Simulation summary

1. low-density amorphous InGaZnO4 (4.75 g/cm³), Ga atom (bonded to 4 O; 3.39 Å from the defect) at an O vacancy holding one H (charge +1; as H on metal; the missing O was bonded to 1 In and 2 Ga; nearest metals In at 2.0 Å, Ga at 2.7 Å, Ga at 2.9 Å, Zn at 3.2 Å and Zn at 3.3 Å): r2SCAN meta-GGA (remark: not checked against measurements; a learned potential made the glass; includes a lasting rearrangement of the glass; without the cell's charged background, about 0.2 eV higher per unit of positive charge; with the core hole its sign may differ) initial-state Ga 1s core-level binding energy shift relative to the Ga average in the defect-free film -0.08 eV, Ga 1s BE shift (initial state only, same atom, defective minus pristine) 0.08 eV